Formula, Case, Method, Remark, Result
isolated neutral Br–Ba diatomic system, "energies in the center-of-mass system, collision at zero impact parameter, lowest state found", scalar-relativistic r2SCAN, not checked against measurements, distance of closest approach at 1000 eV 0.690 Å; distance of closest approach at 3000 eV 0.4851 Å
isolated neutral Sb–Xe diatomic system, "energies in the center-of-mass system, collision at zero impact parameter, lowest state found", scalar-relativistic LDA, not checked against measurements, distance of closest approach at 1000 eV 0.744 Å; distance of closest approach at 3000 eV 0.534 Å
isolated neutral Sc–I diatomic system, "energies in the center-of-mass system, collision at zero impact parameter, lowest state found", scalar-relativistic LDA, not checked against measurements, distance of closest approach at 1000 eV 0.609 Å; distance of closest approach at 3000 eV 0.4216 Å
isolated neutral Li–Be diatomic system, "energies in the center-of-mass system, collision at zero impact parameter, lowest state found", scalar-relativistic PBE0, not checked against measurements, distance of closest approach at 1000 eV 0.1049 Å
isolated neutral B–Ta diatomic system, "energies in the center-of-mass system, collision at zero impact parameter, lowest state found", scalar-relativistic ωB97M-V, not checked against measurements, distance of closest approach at 1000 eV 0.4136 Å; distance of closest approach at 3000 eV 0.2698 Å
an isolated pair of neutral Ti and Sr atoms, "lowest electronic state found, head-on collision, by centre-of-mass energy", scalar-relativistic MP2, "not checked against measurements; less sure, as one determinant describes the pair poorly", distance of closest approach at 1 eV 2.578 Å
an isolated pair of neutral Li and I atoms, "lowest electronic state found, head-on collision, by centre-of-mass energy", scalar-relativistic r2SCAN, not checked against measurements, distance of closest approach at 1000 eV 0.3396 Å; distance of closest approach at 3000 eV 0.2061 Å
isolated neutral Li–B diatomic system, "energies in the center-of-mass system, collision at zero impact parameter, lowest state found", scalar-relativistic Hartree-Fock, not checked against measurements, distance of closest approach at 1000 eV 0.1213 Å; distance of closest approach at 3000 eV 0.0539 Å
isolated neutral Ba–Re diatomic system, "energies in the center-of-mass system, collision at zero impact parameter, lowest state found", scalar-relativistic MP2, "not checked against measurements; lacks spin-orbit coupling, which matters here", distance of closest approach at 1 eV 2.042 Å; distance of closest approach at 30 eV 1.525 Å; distance of closest approach at 100 eV 1.263 Å
isolated neutral C–Ru diatomic system, "energies in the center-of-mass system, collision at zero impact parameter, lowest state found", scalar-relativistic LDA, not checked against measurements, distance of closest approach at 1000 eV 0.4021 Å; distance of closest approach at 3000 eV 0.2595 Å
isolated neutral Ge–Zr diatomic system, "energies in the center-of-mass system, collision at zero impact parameter, lowest state found", scalar-relativistic CCSD(T), "not checked against measurements; less sure, as one determinant describes the pair poorly", distance of closest approach at 30 eV 1.378 Å
isolated neutral Fe–Sr diatomic system, "energies in the center-of-mass system, collision at zero impact parameter, lowest state found", scalar-relativistic r2SCAN, not checked against measurements, distance of closest approach at 1000 eV 0.582 Å; distance of closest approach at 3000 eV 0.4033 Å
isolated neutral Si–Sc diatomic system, "energies in the center-of-mass system, collision at zero impact parameter, lowest state found", scalar-relativistic MP2, not checked against measurements, distance of closest approach at 1 eV 1.787 Å; distance of closest approach at 3 eV 1.670 Å; distance of closest approach at 10 eV 1.444 Å; distance of closest approach at 30 eV 1.202 Å; distance of closest approach at 100 eV 0.938 Å; distance of closest approach at 300 eV 0.668 Å
isolated neutral Y–Hg diatomic system, "energies in the center-of-mass system, collision at zero impact parameter, lowest state found", scalar-relativistic MP2, not checked against measurements, distance of closest approach at 10 eV 1.841 Å; distance of closest approach at 30 eV 1.538 Å; distance of closest approach at 100 eV 1.229 Å
isolated neutral Ne–La diatomic system, "energies in the center-of-mass system, collision at zero impact parameter, lowest state found", scalar-relativistic PBE0, not checked against measurements, distance of closest approach at 1000 eV 0.508 Å; distance of closest approach at 3000 eV 0.3401 Å
isolated neutral F–Cs diatomic system, "energies in the center-of-mass system, collision at zero impact parameter, lowest state found", scalar-relativistic MP2, not checked against measurements, distance of closest approach at 1 eV 1.588 Å; distance of closest approach at 3 eV 1.523 Å; distance of closest approach at 10 eV 1.375 Å; distance of closest approach at 30 eV 1.181 Å; distance of closest approach at 100 eV 0.951 Å; distance of closest approach at 300 eV 0.728 Å
an isolated pair of neutral O and Lu atoms, "lowest electronic state found, head-on collision, by centre-of-mass energy", scalar-relativistic LDA, not checked against measurements, distance of closest approach at 1 eV 1.307 Å; distance of closest approach at 3 eV 1.275 Å; distance of closest approach at 10 eV 1.189 Å; distance of closest approach at 30 eV 1.047 Å; distance of closest approach at 100 eV 0.852 Å; distance of closest approach at 300 eV 0.667 Å
isolated neutral Ge–Kr diatomic system, "energies in the center-of-mass system, collision at zero impact parameter, lowest state found", scalar-relativistic Hartree-Fock, not checked against measurements, distance of closest approach at 1000 eV 0.610 Å; distance of closest approach at 3000 eV 0.4235 Å
isolated neutral Ti–Pb diatomic system, "energies in the center-of-mass system, collision at zero impact parameter, lowest state found", scalar-relativistic ωB97M-V, not checked against measurements, distance of closest approach at 300 eV 0.895 Å; distance of closest approach at 1000 eV 0.652 Å; distance of closest approach at 3000 eV 0.4638 Å
an isolated pair of neutral Ca and Sr atoms, "lowest electronic state found, head-on collision, by centre-of-mass energy", scalar-relativistic ωB97M-V, not checked against measurements, distance of closest approach at 1 eV 3.146 Å; distance of closest approach at 3 eV 2.461 Å; distance of closest approach at 10 eV 1.827 Å; distance of closest approach at 30 eV 1.453 Å; distance of closest approach at 100 eV 1.097 Å; distance of closest approach at 300 eV 0.819 Å
isolated neutral Na–Ag diatomic system, "energies in the center-of-mass system, collision at zero impact parameter, lowest state found", scalar-relativistic PBE0, not checked against measurements, distance of closest approach at 1 eV 1.879 Å; distance of closest approach at 3 eV 1.727 Å; distance of closest approach at 10 eV 1.487 Å; distance of closest approach at 30 eV 1.245 Å; distance of closest approach at 100 eV 0.976 Å; distance of closest approach at 300 eV 0.727 Å
an isolated pair of neutral V and Zr atoms, "lowest electronic state found, head-on collision, by centre-of-mass energy", scalar-relativistic MP2, "not checked against measurements; far from CCSD(T), as second order isn't enough", distance of closest approach at 10 eV 1.365 Å; distance of closest approach at 30 eV 1.224 Å
isolated neutral Mn–Zn diatomic system, "energies in the center-of-mass system, collision at zero impact parameter, lowest state found", scalar-relativistic CCSD(T), not checked against measurements, distance of closest approach at 1 eV 2.274 Å; distance of closest approach at 10 eV 1.565 Å; distance of closest approach at 100 eV 0.978 Å; distance of closest approach at 300 eV 0.740 Å; distance of closest approach at 1000 eV 0.528 Å; distance of closest approach at 3000 eV 0.3742 Å
isolated neutral B–Tc diatomic system, "energies in the center-of-mass system, collision at zero impact parameter, lowest state found", scalar-relativistic r2SCAN, not checked against measurements; r2SCAN's free Tc atom has a configuration that isn't the lowest in CCSD(T), distance of closest approach at 1 eV 1.328 Å; distance of closest approach at 3 eV 1.277 Å; distance of closest approach at 10 eV 1.164 Å; distance of closest approach at 30 eV 1.003 Å; distance of closest approach at 100 eV 0.784 Å
isolated neutral Ni–Xe diatomic system, "energies in the center-of-mass system, collision at zero impact parameter, lowest state found", scalar-relativistic ωB97M-V, not checked against measurements, distance of closest approach at 1 eV 2.160 Å; distance of closest approach at 3 eV 1.867 Å; distance of closest approach at 10 eV 1.609 Å; distance of closest approach at 30 eV 1.364 Å; distance of closest approach at 100 eV 1.097 Å; distance of closest approach at 300 eV 0.871 Å
isolated neutral Be–Bi diatomic system, "energies in the center-of-mass system, collision at zero impact parameter, lowest state found", scalar-relativistic r2SCAN, "not checked against measurements; lacks spin-orbit coupling, which matters here", distance of closest approach at 1 eV 1.813 Å; distance of closest approach at 3 eV 1.669 Å; distance of closest approach at 10 eV 1.430 Å; distance of closest approach at 30 eV 1.148 Å; distance of closest approach at 100 eV 0.857 Å
isolated neutral F–Ru diatomic system, "energies in the center-of-mass system, collision at zero impact parameter, lowest state found", scalar-relativistic Hartree-Fock, not checked against measurements, distance of closest approach at 1000 eV 0.4618 Å; distance of closest approach at 3000 eV 0.3016 Å
isolated neutral Tc–Pd diatomic system, "energies in the center-of-mass system, collision at zero impact parameter, lowest state found", scalar-relativistic ωB97M-V, not checked against measurements, distance of closest approach at 1000 eV 0.691 Å; distance of closest approach at 3000 eV 0.491 Å
an isolated pair of neutral H and Sb atoms, "lowest electronic state found, head-on collision, by centre-of-mass energy", scalar-relativistic CCSD(T), not checked against measurements, distance of closest approach at 1 eV 1.223 Å; distance of closest approach at 3 eV 1.144 Å; distance of closest approach at 10 eV 0.984 Å; distance of closest approach at 30 eV 0.777 Å; distance of closest approach at 100 eV 0.534 Å; distance of closest approach at 300 eV 0.3573 Å
isolated neutral Ca–Ta diatomic system, "energies in the center-of-mass system, collision at zero impact parameter, lowest state found", scalar-relativistic LDA, "not checked against measurements; lacks spin-orbit coupling, which matters here", distance of closest approach at 1 eV 1.909 Å; distance of closest approach at 3 eV 1.767 Å; distance of closest approach at 10 eV 1.568 Å; distance of closest approach at 30 eV 1.341 Å; distance of closest approach at 100 eV 1.069 Å
isolated neutral Ne–Se diatomic system, "energies in the center-of-mass system, collision at zero impact parameter, lowest state found", scalar-relativistic PBE0, not checked against measurements, distance of closest approach at 1000 eV 0.4398 Å; distance of closest approach at 3000 eV 0.2887 Å
isolated neutral Ge–Tl diatomic system, "energies in the center-of-mass system, collision at zero impact parameter, lowest state found", scalar-relativistic MP2, "not checked against measurements; lacks spin-orbit coupling, which matters here", distance of closest approach at 1 eV 1.990 Å; distance of closest approach at 3 eV 1.868 Å; distance of closest approach at 10 eV 1.659 Å; distance of closest approach at 30 eV 1.429 Å; distance of closest approach at 100 eV 1.165 Å